Computed values

| crystal | space group | case | theory | remark | cell volume per atom [A^3/atom] |
|---|---|---|---|---|---|
| monoclinic Ca2MgN2 | C2/m, #12 | -0.5% biaxial strain in the (001) plane | DFT (r2SCAN) | - | 17 |
| monoclinic Mo3O12W | Cm, #8 | - | PET-MAD-S 1.6 (machine-learned potential) | - | 14 |
| rhombohedral HfHgTe2 | R-3m, #166 | - | SCAN | - | 37 |
| Zn2Sn2As3Sb | C2 | - | DFT (PBEsol) | - | 26 |
| hexagonal HgP2 | P63/mmc, #194 | at 8 GPa | DFT-LDA | doubtful: it relaxed to a cell whose proportions differ from the given one's by over 8% | 17 |
| tetragonal C2HfNb | P4/mmm, #123 | - | DFT (PBEsol) | - | 12 |
| cubic PPdRu | F-43m, #216 | - | hybrid DFT (HSE06) | - | 14 |
| monoclinic In2SeY2 | C2/m, #12 | - | DFT (PBEsol) | - | 25 |